perovskite NaSbO3 [Pnma] was studied in derived from G0W0 from HSE06, where its G0W0 correction to the HSE06 band gap equals 1.11 eV.
K3SeS2 [Immm, No. 71] (start: HSE06) was studied in derived from G0W0 from HSE06, where its G0W0 correction to the HSE06 band gap equals 1.77 eV.
Within derived from G0W0 from HSE06, HgSrO2 [R-3m, No. 166] (start: HSE06) is found to have a G0W0 correction to the HSE06 band gap of 0.98 eV.
Within derived from G0W0 from HSE06, PdNaKF4 [Pmmm, No. 47] is found to have a G0W0 correction to the HSE06 band gap of 2.46 eV.